TiTaHfCo9 in P4mm, No. 99 by SevenNet-0 (machine-learned potential) => lowest optical phonon at the zone centre (negative if imaginary) 73.11 cm⁻¹
rock salt lithium bromide in Fm-3m, No. 225, +1.8% shear strain between [001] and [110] by PET-OMat-S (machine-learned potential) => lowest optical phonon at the zone centre (negative if imaginary) 141.5 cm⁻¹
WS2 (tungsten(IV) sulfide) in P63/mmc, No. 194, +1% uniaxial strain along [11-20] by GFN1-xTB (tight binding) => lowest optical phonon at the zone centre (negative if imaginary) 22.52 cm⁻¹
C11b NbSi2 in I4/mmm, +1% biaxial strain in the (001) plane by PET-OMat-S (machine-learned potential) => lowest optical phonon at the zone centre (negative if imaginary) 226.2 cm⁻¹
CoRuCu4 in R-3m by MACE-MPA-0 (machine-learned potential) => lowest optical phonon at the zone centre (negative if imaginary) 86.51 cm⁻¹
Ge3Si in P3m1, No. 156, -1.5% uniaxial strain along [0001], other dimensions held by GFN1-xTB (tight binding) => lowest optical phonon at the zone centre (negative if imaginary) 51.28 cm⁻¹
Pb2SnTiO6 in P4mm, No. 99 by SevenNet-l3i5 (machine-learned potential) => lowest optical phonon at the zone centre (negative if imaginary) 41.44 cm⁻¹
AgAuPb4 in I422, No. 97 by MACE-MPA-0 (machine-learned potential) => lowest optical phonon at the zone centre (negative if imaginary) 34.28 cm⁻¹
Cd2SeTe in P-4m2, No. 115, -2.4% biaxial strain in the (001) plane by DFT-PBEsol => lowest optical phonon at the zone centre (negative if imaginary) 29.86 cm⁻¹
LiBiO3 (lithium bismuthate) in R3c, No. 161, on the lattice of LiNbO3 by MACE-MPA-0 (machine-learned potential) => lowest optical phonon at the zone centre (negative if imaginary) 136.4 cm⁻¹
RhCuAl2 in P4/mmm by PET-OMat-S (machine-learned potential) => lowest optical phonon at the zone centre (negative if imaginary) 126.2 cm⁻¹
MnGa in P4/mmm, No. 123, on the lattice of TiGa by DFT-PBE => lowest optical phonon at the zone centre (negative if imaginary) 125.3 cm⁻¹
InGaO3 in R3c, No. 161, +1.6% biaxial strain in the (0001) plane by PET-MAD-S 1.6 (machine-learned potential) => lowest optical phonon at the zone centre (negative if imaginary) 140.4 cm⁻¹
WMo in Cmmm, No. 65, -1.5% biaxial strain in the (010) plane by PET-OMAD-S (machine-learned potential) => lowest optical phonon at the zone centre (negative if imaginary) 166.1 cm⁻¹
Ta2NbC3 in I4/mmm, No. 139 by DFT-PBEsol => lowest optical phonon at the zone centre (negative if imaginary) 135.9 cm⁻¹
2H-stannic sulfide, +5.4% shear strain between [1-100] and [0001] by PBE+D3(BJ) => lowest optical phonon at the zone centre (negative if imaginary) 197.8 cm⁻¹
IrPdSi2 in Pmm2 by DFT-PBEsol => lowest optical phonon at the zone centre (negative if imaginary) 111.7 cm⁻¹
GeSn2N4 in I-42d, No. 122, at 4 GPa by PET-OMat-S (machine-learned potential) => lowest optical phonon at the zone centre (negative if imaginary) 81.85 cm⁻¹
MgCdS2 in P3m1, No. 156, -1% uniaxial strain along [1-100] by DFT-PBE => lowest optical phonon at the zone centre (negative if imaginary) 63.03 cm⁻¹, mean electronic relative permittivity 4.895, long-wavelength refractive index (mean over directions) 2.212
Sn2GeSiO8 in P2 by SevenNet-0 (machine-learned potential) => lowest optical phonon at the zone centre (negative if imaginary) 140.0 cm⁻¹
hexagonal close-packed iridium, at 10 GPa by DFT (LDA) => lowest optical phonon at the zone centre (negative if imaginary) 135.4 cm⁻¹
TiSi (titanium monosilicide) in Cmmm, No. 65, +1% biaxial strain in the (010) plane by MACE-MPA-0 (machine-learned potential) => lowest optical phonon at the zone centre (negative if imaginary) 159.8 cm⁻¹
MgZnO2 in Pmc21, No. 26, -1% uniaxial strain along [100] by DFT-PBEsol => lowest optical phonon at the zone centre (negative if imaginary) 93.53 cm⁻¹
wurtzite cadmium(II) selenide by DFT (r2SCAN) => lowest optical phonon at the zone centre (negative if imaginary) 32.06 cm⁻¹
AlB2-type yttrium diboride in P6/mmm, No. 191 by PBE+rVV10L => lowest optical phonon at the zone centre (negative if imaginary) 350.7 cm⁻¹
Al4TeSeS2 in P3m1, No. 156 by PBE+D3 => lowest optical phonon at the zone centre (negative if imaginary) 22.83 cm⁻¹
2H-copper(I) gallium oxide in P63/mmc, No. 194, +1% biaxial strain in the (0001) plane by DFT-PBEsol => lowest optical phonon at the zone centre (negative if imaginary) 51.79 cm⁻¹
wurtzite CdS in P63mc by PBE+D3 => lowest optical phonon at the zone centre (negative if imaginary) 34.09 cm⁻¹
SiGe in Pmm2, +2.4% biaxial strain in the (001) plane, other dimensions held by Tersoff (force field) => lowest optical phonon at the zone centre (negative if imaginary) 125.0 cm⁻¹
ScAlN2 in P3m1, No. 156, at 10 GPa by DFT (r2SCAN) => lowest optical phonon at the zone centre (negative if imaginary) 67.50 cm⁻¹, mean electronic relative permittivity 5.626, long-wavelength refractive index (mean over directions) 2.372, birefringence (extraordinary less ordinary index) 0.104
SnSi3O8 in C2, No. 5 by MACE-MPA-0+D3(BJ) (machine-learned potential) => lowest optical phonon at the zone centre (negative if imaginary) 74.25 cm⁻¹
cuprite (red copper oxide), +4.5% uniaxial strain along [110] by DFT-PBE => lowest optical phonon at the zone centre (negative if imaginary) 54.97 cm⁻¹